Crystal & Space group & System & Method & Result \\
\hline
Dy2Mo2O7 & I41/a & (100) surface, ending in half a plane of O over half a plane of DyMo, half a plane of O and DyMoO3 & r2SCAN+U & outward displacement of the outermost O atoms relative to the slab centre -0.16 angstrom \\
monoclinic yttrium titanium silicide Y2Ti3Si4 (010) & P21/c, monoclinic & YTi-terminated, with Si beneath & r²SCAN & outward displacement of the outermost Y atoms relative to the slab centre -0.01 angstrom; outward displacement of the outermost Ti atoms relative to the slab centre -0.20 angstrom \\